DFT results

Na3PuO4(O2) [P21/c] was studied in r2SCAN, where its electron m* at 5° relative to the a axis equals 13 m_e, its electron effective mass along [010] equals 19 m_e and its electron effective mass along a direction 5° from the reciprocal axis c* equals 21 m_e.
Ag3YCl6 [R-3] was studied in r2SCAN+rVV10, where its conduction-band effective mass parallel to the ab plane equals 0.39 m_e and its electron m* (∥ c) equals 0.40 m_e.
Au2HgF8 [P4/mcc] was studied in r2SCAN, where its conduction-band effective mass parallel to the ab plane equals 2.0 m_e and its electron m* (∥ c) equals 0.85 m_e.
Within r2SCAN+U, FeCa4O5 [C2/m] is found to have an effective mass m_n* for electrons 6° away from [10−1] of 0.74 m_e, an effective mass m_n* for electrons 20° away from [101] of 1.0 m_e and an electron effective mass along [010] of 1.7 m_e.
Within r2SCAN+rVV10, Ho3TbLi4Te8 [R-3m] is found to have a conduction-band effective mass parallel to the ab plane of 0.37 m_e and an electron m* (∥ c) of 0.50 m_e.
Within r2SCAN, NiAsF [P21] is found to have an electron effective mass along [010] of 0.93 m_e, an electron effective mass at 11° from the normal to the bc plane of 2.5 m_e and an effective mass m_n* for electrons 11° away from the c axis of 5.9 m_e.
Within r2SCAN+rVV10, HfK2Cl6 [P21/c] is found to have an effective electron mass along c* of 3.0 m_e, an electron effective mass along [010] of 4.1 m_e and an electron effective mass along [100] of 4.4 m_e.
C11H14BCoF4 [Cc] was studied in r2SCAN+rVV10, where its electron effective mass at 19° from the normal to the bc plane equals 0.89 m_e, its effective mass m_n* for electrons 19° away from the c axis equals 1.9 m_e and its electron effective mass along [010] equals 12 m_e.
Sn2InLiBr6 [R3] was studied in r2SCAN+rVV10, where its conduction-band effective mass parallel to the ab plane equals 0.69 m_e and its electron m* (∥ c) equals 0.72 m_e.
MnHCl4 [C2/c] was studied in r2SCAN+U+rVV10, where its electron effective mass along [101] equals 1.1 m_e and its effective mass m_n* for electrons 4° away from [10−1] equals 12 m_e.
CuC2N3 [Cmcm] was studied in r2SCAN+rVV10, where its electron m* (∥ c) equals 0.20 m_e, its electron effective mass along [100] equals 0.55 m_e and its electron effective mass along [010] equals 0.91 m_e.
Within r2SCAN, Ba2ZnB2O6 [R-3m] is found to have a conduction-band effective mass parallel to the ab plane of 0.50 m_e and an electron m* (∥ c) of 0.43 m_e.